{"compound": "ZnAl2B6 (zinc aluminum boride)", "space_group": "P6/mmm", "system": "P6/mmm ordering, 42% unlike pairs", "method": "DFT-HSE06", "remark": "doubtful: it includes the strain energy of another functional's geometry", "ΔE relative to the P6/mmm ordered structure (50% unlike pairs) [meV per atom]": -3.969}